Calculated properties

Formula; Space group; Case; Method; Remark; Result
La7Pd3; No. 186; relaxed using the r2SCAN functional; r2SCAN + SOC + Boltzmann transport with a constant mean free path; the same calculation in r2SCAN missed its lab check; "normal Hall coefficient at 295 K (low field along a, negative for n-type conduction) 3.66 ×10⁻¹⁰ m³/C; ordinary part of the weak-field Hall coefficient at 295 K for H//c (RH < 0 if electron-like) -14.0 ×10⁻¹⁰ m³/C; orientationally averaged weak-field ordinary Hall coefficient at 295 K -2.23 ×10⁻¹⁰ m³/C"
orthorhombic RuB2; -; r2SCAN cell and atomic positions, with b > c > a; r2SCAN + Boltzmann transport with a constant relaxation time; "this method missed its lab check on Hall coefficients for a constant mean free path; a component's sign depends on the scattering that is assumed"; "normal Hall coefficient at 295 K (low field along a, negative for n-type conduction) 0.416 ×10⁻¹⁰ m³/C; 295 K ordinary Hall coeff. (low field, B along b, − for electrons, + for holes) 2.97 ×10⁻¹⁰ m³/C; ordinary part of the weak-field Hall coefficient at 295 K for H//c (RH < 0 if electron-like) 6.47 ×10⁻¹⁰ m³/C; orientationally averaged weak-field ordinary Hall coefficient at 295 K 3.29 ×10⁻¹⁰ m³/C"